{"compound": "TaMo4", "space_group": "#139", "method": "r²SCAN", "Ta 5d projected DOS at the Fermi level (states/eV per Ta atom)": 0.30, "Mo 4d projected DOS at the Fermi level (states/eV per Mo atom)": 0.30}